Relaxed structures from a DFT study of these cases:
- methoxo(methyl)bis(methylcyclopentadienyl)hafnium adsorbed on amorphous SiO2 with 4.1 F per nm²
- the reaction F* + Hf(MeCp)2Me(OMe) → OMe* + Hf(MeCp)2MeF (Hf(MeCp)2Me(OMe) = methoxo(methyl)bis(methylcyclopentadienyl)hafnium) on amorphous SiO2 with 4.1 F per nm²
- the reaction F* + Hf(MeCp)2Me(OMe) → Me* + Hf(MeCp)2F(OMe) (Hf(MeCp)2Me(OMe) = methoxo(methyl)bis(methylcyclopentadienyl)hafnium) on amorphous SiO2 with 4.1 F per nm²

They can include metastable forms and reference structures, such as a clean host or a free molecule. Learned potentials proposed many of the starting structures, and made any amorphous part.

A slab (C14F6H26HfO55Si29), relaxed in r2SCAN+rVV10 with the first 34 atoms held:
131
Lattice="12.0481 0 0 -0.1842 12.0409 0 0 0 32.5" pbc="T T F"
H 6.495 8.504 6
H 1.397 2.37 6.221
H 5.891 4.253 6.189
H 11.44 11.547 6.236
O 0.269 11.59 6.618
O 0.771 2.226 6.933
O 8.161 3.645 7.092
H 10.634 4.226 7.212
Si 6.606 3.958 7.436
Si 6.571 8.685 7.449
Si 0.771 0.764 7.654
O 7.192 10.182 7.744
H 2.94 4.14 7.884
Si 9.444 3.98 8.027
O 5.941 2.668 8.148
O 7.549 7.546 8.092
O 5.076 8.57 8.086
O 2.237 0.405 8.21
O 6.488 5.182 8.481
O 9.145 0.083 8.704
O 11.695 0.874 8.784
O 9.067 5.368 8.81
O 3.884 10.753 8.875
O 9.703 2.679 8.951
Si 7.654 6.183 8.968
Si 7.948 10.878 9
Si 3.326 0.06 9.346
Si 10.2 1.178 9.301
Si 4.285 9.267 9.312
O 8.806 9.659 9.647
O 2.968 8.441 9.835
O 6.863 11.426 10.101
O 5.329 9.28 10.562
O 2.308 11.819 10.685
Si 2.989 4.291 9.336
O 3.002 5.888 9.476
O 4.475 1.158 9.661
Si 5.354 2.517 9.656
O 4.355 3.731 9.992
O 1.767 3.608 10.165
O 7.318 6.464 10.52
Si 2.849 7.024 10.581
O 6.553 2.648 10.747
O 10.32 1.058 10.896
Si 9.193 9.509 11.228
O 1.408 6.789 11.299
O 10.664 10.058 11.523
O 4.13 7.04 11.59
O 11.739 3.179 11.654
Si 1.3 3.294 11.69
O 9.017 7.988 11.74
Si 7.095 11.51 11.709
O 9.068 3.161 11.77
Si 4.98 8.4 11.921
Si 10.436 2.266 11.982
Si 7.608 2.477 11.961
Si 7.679 7.1 11.95
Si 2.02 0.295 12.134
O 7.902 0.895 12.082
O 8.15 10.374 12.102
O 2.031 1.93 12.219
O 0.328 11.859 12.355
O 6.415 7.957 12.521
O 1.696 4.567 12.659
O 5.836 11.348 12.724
Si 1.182 6.112 12.759
Si 11.421 10.654 12.826
O 4.014 9.261 12.885
O 8.008 5.947 13.029
O 0.299 9.392 13.29
O 2.754 11.619 13.268
O 10.609 1.667 13.433
O 7.039 2.912 13.416
O 11.714 6.106 13.379
O 1.932 7.178 13.745
Si 3.386 10.29 13.964
O 10.432 11.244 13.955
Si 1.163 8.507 14.327
Si 5.899 11.449 14.362
Si 8.528 5.74 14.524
H 0.978 1.959 14.578
Si 10.229 0.647 14.71
F 9.161 4.298 14.657
Si 7.31 2.04 14.771
O 6.138 0.926 14.869
O 8.702 1.277 14.892
Si 11.291 6.56 14.892
O 9.698 6.778 14.932
O 2.305 9.498 14.885
F 7.15 10.649 14.877
O 4.564 10.776 14.947
H 11.807 3.194 14.975
C 0.299 2.327 15.347
O 0.064 7.879 15.363
F 7.35 5.88 15.54
O 11.431 1.296 15.732
F 11.666 5.402 15.899
F 7.102 3.032 15.975
H 1.747 0.133 16.073
H 0.871 2.608 16.227
F 9.747 11.76 16.187
H 0.213 9.916 16.676
H 9.544 3.007 16.879
C 1.248 11.862 17.058
H 2.627 2.293 17.449
C 0.554 10.67 17.368
H 7.575 0.792 17.55
C 9.874 2.614 17.829
Hf 11.155 0.433 17.865
H 11.927 3.466 18.019
H 9.847 9.904 18.091
C 1.624 0.562 18.245
C 2.44 1.804 18.406
C 11.149 2.833 18.416
H 8.582 11.066 18.445
C 7.705 1.339 18.486
H 7.037 2.202 18.455
C 9.626 10.82 18.649
C 9.117 1.786 18.682
H 3.415 1.556 18.833
C 0.351 10.641 18.766
H 1.971 2.528 19.075
H 7.391 0.687 19.3
H -0.134 9.855 19.318
C 0.871 11.835 19.304
C 11.171 2.151 19.655
H 9.711 10.587 19.714
C 9.936 1.485 19.804
H 1.069 0.061 20.35
H 11.985 2.146 20.363
H 9.645 0.856 20.632

A slab (C14F6H26HfO55Si29), relaxed in r2SCAN+rVV10 with the first 34 atoms held:
131
Lattice="12.0481 0 0 -0.1842 12.0409 0 0 0 32.5" pbc="T T F"
H 6.495 8.504 6
H 1.397 2.37 6.221
H 5.891 4.253 6.189
H 11.44 11.547 6.236
O 0.269 11.59 6.618
O 0.771 2.226 6.933
O 8.161 3.645 7.092
H 10.634 4.226 7.212
Si 6.606 3.958 7.436
Si 6.571 8.685 7.449
Si 0.771 0.764 7.654
O 7.192 10.182 7.744
H 2.94 4.14 7.884
Si 9.444 3.98 8.027
O 5.941 2.668 8.148
O 7.549 7.546 8.092
O 5.076 8.57 8.086
O 2.237 0.405 8.21
O 6.488 5.182 8.481
O 9.145 0.083 8.704
O 11.695 0.874 8.784
O 9.067 5.368 8.81
O 3.884 10.753 8.875
O 9.703 2.679 8.951
Si 7.654 6.183 8.968
Si 7.948 10.878 9
Si 3.326 0.06 9.346
Si 10.2 1.178 9.301
Si 4.285 9.267 9.312
O 8.806 9.659 9.647
O 2.968 8.441 9.835
O 6.863 11.426 10.101
O 5.329 9.28 10.562
O 2.308 11.819 10.685
Si 3.012 4.298 9.327
O 3.02 5.893 9.46
O 4.472 1.162 9.659
Si 5.357 2.515 9.66
O 4.378 3.744 9.99
O 1.797 3.599 10.141
O 7.31 6.458 10.519
Si 2.855 7.022 10.571
O 6.54 2.628 10.775
O 10.342 1.097 10.904
Si 9.185 9.482 11.222
O 1.407 6.796 11.27
O 10.665 10.021 11.498
O 11.736 3.276 11.551
O 4.131 7.033 11.584
Si 1.306 3.312 11.661
O 9.006 7.966 11.741
Si 7.099 11.494 11.709
O 9.046 3.181 11.762
Si 10.458 2.366 11.914
Si 4.969 8.398 11.923
Si 7.607 2.448 11.974
Si 7.663 7.084 11.957
Si 2.006 0.289 12.138
O 7.945 0.873 12.056
O 8.153 10.356 12.099
O 1.968 1.923 12.198
O 0.316 11.822 12.349
O 6.405 7.952 12.523
O 1.703 4.58 12.625
Si 1.172 6.119 12.728
O 5.845 11.342 12.727
Si 11.415 10.613 12.801
O 3.99 9.251 12.88
O 7.985 5.922 13.027
O 11.694 6.12 13.306
O 0.235 9.362 13.342
O 2.741 11.6 13.255
O 10.727 1.833 13.406
O 7.08 2.824 13.463
O 1.915 7.179 13.724
O 10.363 11.257 13.874
Si 3.351 10.275 13.968
H 4.422 4.28 14.219
Si 10.245 0.709 14.45
Si 1.13 8.474 14.361
Si 5.892 11.374 14.371
Si 8.531 5.657 14.507
F 9.178 4.218 14.568
O 8.721 1.057 14.819
Si 7.355 1.923 14.798
O 6.181 0.833 14.914
Si 11.295 6.479 14.855
O 9.7 6.686 14.933
O 2.268 9.485 14.892
F 7.12 10.518 14.853
O 4.546 10.727 14.943
H 1.368 3.099 15.001
H 3.213 5.215 15.099
C 3.994 4.462 15.211
O 0.046 7.797 15.373
F 7.359 5.746 15.534
C 2.156 2.655 15.594
F 11.079 0.858 15.774
C 3.451 3.202 15.8
H 4.78 4.884 15.839
F 11.712 5.255 15.752
F 7.304 2.875 16.04
H 1.223 0.768 16.314
C 2.08 1.419 16.286
C 4.133 2.333 16.675
H 3.004 6.864 16.748
C 3.293 1.229 16.97
H 5.125 2.49 17.064
H 11.182 2.974 17.445
H 3.539 0.401 17.62
O 2.342 5.168 17.703
C 2.467 6.547 17.653
H 1.486 7.036 17.656
Hf 2.211 3.277 18.031
H 11.518 5.723 18.093
C 11.811 2.915 18.322
H 0.314 0.754 18.4
H 3.032 6.915 18.518
C 0.378 1.739 18.833
H 4.795 3.72 19.064
C 11.586 5.383 19.125
C 0.052 3.986 19.209
C 3.928 3.208 19.494
H 10.587 5.449 19.565
H 4.253 2.193 19.747
H 0.184 6.072 19.669
C 1.106 2.094 19.98
C 0.905 3.481 20.208
H 3.687 3.711 20.434
H 1.717 1.437 20.579
H 1.34 4.061 21.008

A slab (C14F6H26HfO55Si29), relaxed in r2SCAN+rVV10 with the first 34 atoms held:
131
Lattice="12.0481 0 0 -0.1842 12.0409 0 0 0 32.5" pbc="T T F"
H 6.495 8.504 6
H 1.397 2.37 6.221
H 5.891 4.253 6.189
H 11.44 11.547 6.236
O 0.269 11.59 6.618
O 0.771 2.226 6.933
O 8.161 3.645 7.092
H 10.634 4.226 7.212
Si 6.606 3.958 7.436
Si 6.571 8.685 7.449
Si 0.771 0.764 7.654
O 7.192 10.182 7.744
H 2.94 4.14 7.884
Si 9.444 3.98 8.027
O 5.941 2.668 8.148
O 7.549 7.546 8.092
O 5.076 8.57 8.086
O 2.237 0.405 8.21
O 6.488 5.182 8.481
O 9.145 0.083 8.704
O 11.695 0.874 8.784
O 9.067 5.368 8.81
O 3.884 10.753 8.875
O 9.703 2.679 8.951
Si 7.654 6.183 8.968
Si 7.948 10.878 9
Si 3.326 0.06 9.346
Si 10.2 1.178 9.301
Si 4.285 9.267 9.312
O 8.806 9.659 9.647
O 2.968 8.441 9.835
O 6.863 11.426 10.101
O 5.329 9.28 10.562
O 2.308 11.819 10.685
Si 3.011 4.295 9.331
O 3.003 5.891 9.467
O 4.471 1.164 9.661
Si 5.36 2.516 9.662
O 4.382 3.748 9.987
O 1.804 3.588 10.154
O 7.305 6.46 10.516
Si 2.853 7.023 10.577
O 6.543 2.628 10.777
O 10.35 1.096 10.903
Si 9.186 9.481 11.221
O 1.413 6.8 11.295
O 10.668 10.015 11.495
O 11.744 3.267 11.571
O 4.136 7.032 11.581
Si 1.313 3.308 11.675
O 9.008 7.964 11.736
Si 7.105 11.498 11.709
O 9.056 3.182 11.763
Si 10.462 2.356 11.926
Si 4.976 8.394 11.92
O 7.958 0.874 12.046
Si 7.616 2.45 11.976
Si 7.664 7.084 11.952
Si 2.003 0.286 12.135
O 8.151 10.352 12.098
O 1.976 1.919 12.22
O 0.315 11.819 12.349
O 6.411 7.956 12.522
O 1.709 4.576 12.639
O 5.854 11.363 12.735
Si 1.188 6.117 12.753
Si 11.414 10.608 12.799
O 4.004 9.248 12.884
O 7.98 5.921 13.021
O 2.749 11.594 13.242
O 11.713 6.11 13.346
O 0.247 9.36 13.332
O 10.718 1.818 13.418
O 7.099 2.819 13.468
O 1.929 7.179 13.748
O 10.355 11.243 13.865
Si 3.362 10.273 13.961
Si 1.141 8.484 14.361
Si 5.896 11.397 14.378
Si 10.243 0.691 14.464
Si 8.533 5.697 14.503
H 4.391 3.171 14.649
F 9.188 4.266 14.594
O 8.71 1.037 14.822
Si 7.36 1.93 14.811
H 3.606 4.739 14.763
O 6.165 0.854 14.938
H 1.348 3.274 14.945
Si 11.283 6.522 14.871
O 9.69 6.753 14.899
O 2.278 9.495 14.892
F 7.117 10.536 14.87
O 4.544 10.749 14.94
H 3.058 1.204 15.118
C 4.254 4.039 15.303
H 5.225 4.531 15.417
O 0.057 7.825 15.386
F 7.374 5.816 15.544
F 11.07 0.804 15.79
C 1.535 2.678 15.825
F 11.64 5.329 15.835
C 2.429 1.573 15.913
F 7.344 2.887 16.047
H 4.137 6.457 16.649
C 0.967 2.871 17.094
C 2.401 1.073 17.23
Hf 3.421 3.423 17.317
H 1.571 5.974 17.286
H 3.986 11.914 17.333
H 0.251 3.63 17.361
C 3.79 5.917 17.517
H 2.482 11.009 17.505
H 6.542 4.743 17.742
C 2.438 5.661 17.849
C 2.983 11.948 17.757
O 4.922 2.365 17.916
C 1.531 1.91 17.973
H 6.904 2.181 18.401
H 6.491 6.373 18.4
C 4.619 5.339 18.507
C 6.113 5.358 18.536
C 5.91 1.959 18.804
H 3.073 11.997 18.843
H 5.849 0.88 18.988
H 1.298 1.793 19.022
C 2.424 4.915 19.051
C 3.766 4.715 19.45
H 6.487 4.982 19.488
H 1.547 4.561 19.571
H 5.817 2.472 19.77
H 4.093 4.167 20.322

A slab (C14F6H26HfO55Si29), relaxed in r2SCAN+rVV10 with the first 34 atoms held:
131
Lattice="12.0481 0 0 -0.1842 12.0409 0 0 0 32.5" pbc="T T F"
H 6.495 8.504 6
H 1.397 2.37 6.221
H 5.891 4.253 6.189
H 11.44 11.547 6.236
O 0.269 11.59 6.618
O 0.771 2.226 6.933
O 8.161 3.645 7.092
H 10.634 4.226 7.212
Si 6.606 3.958 7.436
Si 6.571 8.685 7.449
Si 0.771 0.764 7.654
O 7.192 10.182 7.744
H 2.94 4.14 7.884
Si 9.444 3.98 8.027
O 5.941 2.668 8.148
O 7.549 7.546 8.092
O 5.076 8.57 8.086
O 2.237 0.405 8.21
O 6.488 5.182 8.481
O 9.145 0.083 8.704
O 11.695 0.874 8.784
O 9.067 5.368 8.81
O 3.884 10.753 8.875
O 9.703 2.679 8.951
Si 7.654 6.183 8.968
Si 7.948 10.878 9
Si 3.326 0.06 9.346
Si 10.2 1.178 9.301
Si 4.285 9.267 9.312
O 8.806 9.659 9.647
O 2.968 8.441 9.835
O 6.863 11.426 10.101
O 5.329 9.28 10.562
O 2.308 11.819 10.685
Si 2.991 4.289 9.335
O 3.008 5.886 9.47
O 4.475 1.158 9.659
Si 5.357 2.515 9.661
O 4.359 3.732 9.991
O 1.77 3.607 10.164
O 7.313 6.463 10.519
Si 2.849 7.022 10.573
O 6.535 2.635 10.779
O 10.315 1.057 10.895
Si 9.177 9.504 11.232
O 1.402 6.794 11.278
O 10.641 10.065 11.535
O 11.733 3.176 11.634
O 4.125 7.037 11.588
Si 1.292 3.294 11.687
O 9.008 7.983 11.745
Si 7.082 11.505 11.709
O 9.055 3.161 11.751
Si 4.973 8.397 11.921
Si 10.427 2.272 11.974
Si 7.61 2.46 11.979
Si 7.67 7.093 11.952
Si 2.013 0.303 12.127
O 7.908 0.878 12.091
O 8.123 10.356 12.108
O 2.027 1.935 12.223
O 0.318 11.87 12.322
O 6.407 7.95 12.523
O 1.677 4.576 12.648
Si 1.159 6.118 12.734
O 5.808 11.361 12.711
Si 11.419 10.673 12.816
O 4.007 9.253 12.891
O 7.994 5.934 13.027
O 11.68 6.135 13.324
O 0.284 9.408 13.295
O 2.731 11.6 13.254
O 10.568 1.691 13.43
O 7.091 2.867 13.465
O 1.904 7.177 13.731
Si 3.356 10.278 13.963
O 10.468 11.299 13.957
Si 1.134 8.5 14.324
Si 5.861 11.432 14.348
Si 8.514 5.711 14.52
F 9.151 4.273 14.648
Si 10.29 0.696 14.75
Si 7.353 1.983 14.815
F 7.079 10.563 14.837
O 6.161 0.889 14.893
Si 11.277 6.538 14.856
O 9.683 6.751 14.934
O 2.284 9.478 14.89
O 4.524 10.783 14.946
O 8.721 1.168 14.978
H 1.338 2.824 15.092
H 3.074 2.67 15.348
H 1.212 11.979 15.294
O 0.033 7.862 15.352
F 7.337 5.848 15.537
F 11.367 1.679 15.596
H 9.09 10.279 15.61
F 11.686 5.349 15.81
C 2.109 2.744 15.858
F 7.157 2.963 16.03
C 1.613 0.227 16.311
O 10.203 11.87 16.328
H 2.112 3.668 16.436
C 9.676 10.543 16.482
H 10.496 9.832 16.589
C 1.904 1.553 16.737
H 9.696 3.177 16.831
H 1.251 10.353 17.421
H 9.047 10.507 17.369
C 1.444 11.414 17.428
H 8.158 0.734 17.599
Hf 11.712 0.906 17.74
C 10.132 2.872 17.769
H 0.007 3.989 17.78
C 2.094 1.494 18.136
C 11.393 3.286 18.26
C 1.906 0.163 18.57
C 8.25 1.254 18.555
H 7.427 1.97 18.611
C 9.566 1.95 18.678
H 11.317 10.23 18.677
H 2.347 2.337 18.761
C 10.995 11.192 19.085
H 9.926 11.115 19.301
H 8.12 0.525 19.354
C 11.599 2.639 19.506
H 1.789 11.847 19.585
C 10.481 1.818 19.754
H 11.498 11.298 20.052
H 0.403 2.759 20.157
H 10.338 1.182 20.613

A slab (C14F6H26HfO55Si29), relaxed in r2SCAN+rVV10 with the first 34 atoms held:
131
Lattice="12.0481 0 0 -0.1842 12.0409 0 0 0 32.5" pbc="T T F"
H 6.495 8.504 6
H 1.397 2.37 6.221
H 5.891 4.253 6.189
H 11.44 11.547 6.236
O 0.269 11.59 6.618
O 0.771 2.226 6.933
O 8.161 3.645 7.092
H 10.634 4.226 7.212
Si 6.606 3.958 7.436
Si 6.571 8.685 7.449
Si 0.771 0.764 7.654
O 7.192 10.182 7.744
H 2.94 4.14 7.884
Si 9.444 3.98 8.027
O 5.941 2.668 8.148
O 7.549 7.546 8.092
O 5.076 8.57 8.086
O 2.237 0.405 8.21
O 6.488 5.182 8.481
O 9.145 0.083 8.704
O 11.695 0.874 8.784
O 9.067 5.368 8.81
O 3.884 10.753 8.875
O 9.703 2.679 8.951
Si 7.654 6.183 8.968
Si 7.948 10.878 9
Si 3.326 0.06 9.346
Si 10.2 1.178 9.301
Si 4.285 9.267 9.312
O 8.806 9.659 9.647
O 2.968 8.441 9.835
O 6.863 11.426 10.101
O 5.329 9.28 10.562
O 2.308 11.819 10.685
Si 3.016 4.298 9.33
O 3.014 5.894 9.469
O 4.47 1.164 9.66
Si 5.361 2.515 9.663
O 4.386 3.748 9.989
O 1.808 3.596 10.152
O 7.308 6.458 10.519
Si 2.849 7.025 10.579
O 6.539 2.62 10.785
O 10.352 1.096 10.901
Si 9.182 9.479 11.222
O 1.405 6.798 11.286
O 11.739 3.278 11.547
O 10.66 10.027 11.49
O 4.126 7.038 11.591
O 9.054 3.184 11.745
Si 1.306 3.318 11.669
O 9.007 7.962 11.74
Si 7.105 11.496 11.709
Si 10.463 2.366 11.911
Si 4.971 8.4 11.924
O 7.97 0.868 12.046
Si 7.623 2.442 11.974
Si 7.661 7.083 11.958
Si 2.005 0.295 12.132
O 8.143 10.344 12.099
O 1.97 1.929 12.216
O 0.317 11.828 12.344
O 6.406 7.955 12.523
O 1.693 4.583 12.639
Si 1.172 6.125 12.748
O 5.853 11.37 12.734
Si 11.413 10.618 12.79
O 4.001 9.262 12.881
O 7.965 5.923 13.035
O 2.754 11.616 13.244
O 11.702 6.123 13.349
O 0.244 9.364 13.31
O 10.726 1.834 13.402
O 7.125 2.807 13.472
O 1.918 7.194 13.734
O 10.366 11.255 13.866
H 4.16 3.439 14.006
Si 3.362 10.291 13.96
H 3.925 5.195 14.051
Si 1.135 8.501 14.35
Si 5.905 11.394 14.378
Si 10.276 0.708 14.46
F 9.248 4.259 14.54
Si 8.557 5.675 14.501
C 4.377 4.35 14.584
H 5.461 4.502 14.582
O 8.751 1.046 14.849
Si 7.392 1.924 14.822
O 6.198 0.848 14.943
Si 11.281 6.539 14.877
O 9.686 6.758 14.9
O 2.265 9.519 14.878
F 7.122 10.522 14.856
O 4.549 10.755 14.939
H 2.956 1.563 15.243
H 3.755 7.113 15.44
O 0.05 7.851 15.377
F 7.419 5.717 15.569
F 11.162 0.848 15.747
F 11.644 5.358 15.848
H 0.948 3.317 15.88
O 3.898 4.249 15.877
F 7.342 2.896 16.041
H 5.422 6.882 15.965
H 2.192 0.202 16.077
C 2.82 1.088 16.217
C 4.458 7.299 16.252
H 4.576 8.382 16.352
H 3.797 0.748 16.563
C 1.28 3.06 16.874
C 2.192 2.028 17.188
H 1.762 6.951 17.426
C 3.98 6.71 17.536
Hf 3.338 4.234 17.722
H 5.202 2.12 18.009
C 2.632 6.615 17.974
C 0.911 3.716 18.071
H 0.229 4.547 18.152
H 6.049 3.64 18.276
C 5.125 3.098 18.498
H 5.86 6.051 18.5
C 4.788 6.164 18.549
C 2.383 2.048 18.591
H 3.034 1.388 19.142
C 1.59 3.08 19.138
C 2.63 6.08 19.29
H 5.108 2.915 19.577
C 3.957 5.776 19.636
H 1.757 5.905 19.899
H 1.529 3.346 20.182
H 4.291 5.321 20.555

A slab (C14F6H26HfO55Si29), relaxed in r2SCAN+rVV10 with the first 34 atoms held:
131
Lattice="12.0481 0 0 -0.1842 12.0409 0 0 0 32.5" pbc="T T F"
H 6.495 8.504 6
H 1.397 2.37 6.221
H 5.891 4.253 6.189
H 11.44 11.547 6.236
O 0.269 11.59 6.618
O 0.771 2.226 6.933
O 8.161 3.645 7.092
H 10.634 4.226 7.212
Si 6.606 3.958 7.436
Si 6.571 8.685 7.449
Si 0.771 0.764 7.654
O 7.192 10.182 7.744
H 2.94 4.14 7.884
Si 9.444 3.98 8.027
O 5.941 2.668 8.148
O 7.549 7.546 8.092
O 5.076 8.57 8.086
O 2.237 0.405 8.21
O 6.488 5.182 8.481
O 9.145 0.083 8.704
O 11.695 0.874 8.784
O 9.067 5.368 8.81
O 3.884 10.753 8.875
O 9.703 2.679 8.951
Si 7.654 6.183 8.968
Si 7.948 10.878 9
Si 3.326 0.06 9.346
Si 10.2 1.178 9.301
Si 4.285 9.267 9.312
O 8.806 9.659 9.647
O 2.968 8.441 9.835
O 6.863 11.426 10.101
O 5.329 9.28 10.562
O 2.308 11.819 10.685
Si 3.015 4.3 9.328
O 3.022 5.895 9.463
O 4.472 1.163 9.66
Si 5.359 2.515 9.661
O 4.382 3.746 9.989
O 1.803 3.598 10.145
O 7.305 6.463 10.516
Si 2.85 7.022 10.577
O 6.541 2.624 10.779
O 10.356 1.106 10.902
Si 9.186 9.484 11.221
O 1.407 6.778 11.281
O 10.663 10.035 11.492
O 11.742 3.294 11.558
O 4.128 7.038 11.588
Si 1.313 3.322 11.667
O 9.01 7.967 11.736
Si 7.105 11.496 11.71
O 9.05 3.187 11.758
Si 10.466 2.376 11.912
Si 4.97 8.399 11.925
O 7.964 0.871 12.046
Si 7.617 2.445 11.972
Si 7.666 7.087 11.951
Si 2.009 0.294 12.135
O 8.147 10.349 12.1
O 1.962 1.926 12.208
O 0.331 11.807 12.365
O 6.408 7.952 12.525
O 1.737 4.577 12.634
O 5.859 11.365 12.743
Si 1.201 6.115 12.755
Si 11.415 10.604 12.804
O 4.004 9.27 12.878
O 7.994 5.919 13.01
O 2.774 11.639 13.249
O 0.209 9.336 13.338
O 10.731 1.836 13.401
O 11.738 6.072 13.373
O 7.094 2.806 13.468
O 1.933 7.212 13.71
O 10.365 11.257 13.873
Si 3.357 10.294 13.956
Si 1.137 8.483 14.364
Si 5.898 11.384 14.386
Si 10.273 0.711 14.454
Si 8.56 5.671 14.486
F 9.204 4.234 14.558
O 8.743 1.047 14.833
Si 7.382 1.918 14.809
Si 11.309 6.487 14.898
O 9.71 6.719 14.908
O 2.241 9.546 14.863
F 7.11 10.508 14.877
O 4.541 10.746 14.949
O 6.193 0.839 14.951
H 4.966 4.956 15.009
H 1.993 3.512 15.14
O 0.063 7.809 15.391
F 7.382 5.764 15.51
C 4.265 5.548 15.581
H 5.229 7.558 15.624
F 11.142 0.864 15.752
F 11.639 5.297 15.872
C 4.413 6.915 15.919
F 7.334 2.883 16.037
H 3.372 2.945 16.093
C 2.551 3.663 16.069
C 3.071 5.06 16.164
C 3.304 7.283 16.718
H 1.877 3.437 16.896
C 2.488 6.138 16.876
H 3.127 8.255 17.152
H 7.032 7.657 17.361
H 1.577 6.084 17.452
H 7.886 4.446 17.744
O 5.187 3.799 17.91
H 5.742 1.826 17.984
H 8.985 5.794 18.033
Hf 4.66 5.657 18.086
C 6.602 7.237 18.257
C 8.191 5.191 18.479
C 5.664 2.705 18.633
H 5.023 8.718 18.801
C 7.053 6.062 18.908
C 5.549 7.803 19.025
H 6.656 2.9 19.059
H 2.38 4.4 19.164
H 8.615 4.663 19.334
H 4.983 2.462 19.457
C 3.061 5.145 19.589
H 2.448 5.981 19.94
C 6.238 5.881 20.049
C 5.32 6.958 20.128
H 3.526 4.695 20.474
H 6.307 5.055 20.742
H 4.575 7.098 20.895

A slab (CF5H9O55Si29), relaxed in r2SCAN+rVV10 with the first 34 atoms held:
99
Lattice="12.0481 0 0 -0.1842 12.0409 0 0 0 32.5" pbc="T T F"
H 6.495 8.504 6
H 1.397 2.37 6.221
H 5.891 4.253 6.189
H 11.44 11.547 6.236
O 0.269 11.59 6.618
O 0.771 2.226 6.933
O 8.161 3.645 7.092
H 10.634 4.226 7.212
Si 6.606 3.958 7.436
Si 6.571 8.685 7.449
Si 0.771 0.764 7.654
O 7.192 10.182 7.744
H 2.94 4.14 7.884
Si 9.444 3.98 8.027
O 5.941 2.668 8.148
O 7.549 7.546 8.092
O 5.076 8.57 8.086
O 2.237 0.405 8.21
O 6.488 5.182 8.481
O 9.145 0.083 8.704
O 11.695 0.874 8.784
O 9.067 5.368 8.81
O 3.884 10.753 8.875
O 9.703 2.679 8.951
Si 7.654 6.183 8.968
Si 7.948 10.878 9
Si 3.326 0.06 9.346
Si 10.2 1.178 9.301
Si 4.285 9.267 9.312
O 8.806 9.659 9.647
O 2.968 8.441 9.835
O 6.863 11.426 10.101
O 5.329 9.28 10.562
O 2.308 11.819 10.685
Si 3.014 4.296 9.329
O 3.02 5.891 9.459
O 4.471 1.162 9.659
Si 5.359 2.514 9.66
O 4.382 3.745 9.99
O 1.804 3.589 10.145
O 7.31 6.454 10.52
Si 2.852 7.02 10.571
O 6.537 2.618 10.781
O 10.344 1.101 10.903
Si 9.181 9.481 11.223
O 1.407 6.788 11.268
O 11.737 3.281 11.549
O 10.656 10.029 11.505
O 4.131 7.032 11.581
Si 1.307 3.315 11.666
O 9.007 7.964 11.736
Si 7.099 11.494 11.709
O 9.042 3.185 11.76
Si 10.457 2.373 11.91
Si 4.972 8.394 11.92
Si 7.609 2.442 11.978
Si 7.667 7.081 11.957
Si 1.997 0.286 12.134
O 7.956 0.868 12.06
O 8.141 10.346 12.1
O 1.96 1.92 12.212
O 0.309 11.818 12.349
O 6.407 7.949 12.521
O 1.715 4.578 12.627
Si 1.175 6.117 12.733
O 5.843 11.359 12.729
Si 11.407 10.611 12.81
O 4 9.256 12.877
O 7.994 5.928 13.032
O 11.705 6.122 13.314
O 2.732 11.602 13.258
O 10.716 1.841 13.403
O 0.222 9.36 13.352
O 7.083 2.807 13.471
O 1.927 7.186 13.713
O 10.36 11.266 13.884
Si 3.344 10.268 13.961
Si 1.121 8.463 14.362
Si 5.885 11.379 14.371
Si 10.258 0.721 14.458
Si 8.539 5.67 14.515
F 9.141 4.211 14.586
Si 7.362 1.921 14.813
O 6.18 0.834 14.936
O 8.734 1.065 14.854
Si 11.323 6.425 14.888
O 2.263 9.481 14.883
F 7.107 10.516 14.855
O 4.53 10.744 14.939
O 9.719 6.674 14.954
O 0.059 7.777 15.383
F 7.363 5.778 15.539
O 11.776 5.137 15.726
F 11.129 0.886 15.758
F 7.279 2.87 16.056
H 11.422 3.553 16.96
C 11.276 4.632 16.959
H 10.209 4.841 17.074
H 11.821 5.074 17.795

A molecule (C13FH17Hf), relaxed in r2SCAN+rVV10:
32
C13FH17Hf
F -1.688 0.322 -0.788
Hf 0.111 0.06 -0.142
C 0.143 1.47 1.901
C -0.491 2.289 0.933
C -1.908 2.752 0.954
C 0.465 2.564 -0.067
C 1.696 1.96 0.298
C 1.502 1.291 1.521
H -0.325 1.086 2.796
H -2.341 2.735 -0.046
H -1.97 3.774 1.335
H -2.522 2.119 1.594
H 0.279 3.122 -0.973
H 2.609 1.991 -0.275
H 2.245 0.73 2.067
C -0.816 -2.015 0.902
C -0.529 -2.368 -0.441
C -1.527 -2.726 -1.492
C 0.874 -2.297 -0.598
C 1.452 -1.91 0.636
C 0.402 -1.745 1.568
H -1.805 -1.941 1.331
H -1.873 -3.755 -1.365
H -1.093 -2.642 -2.489
H -2.396 -2.069 -1.446
H 1.411 -2.493 -1.513
H 2.505 -1.768 0.828
H 0.51 -1.451 2.6
C 1.142 0.211 -2.132
H 0.678 -0.485 -2.84
H 1.048 1.216 -2.552
H 2.21 -0.029 -2.108
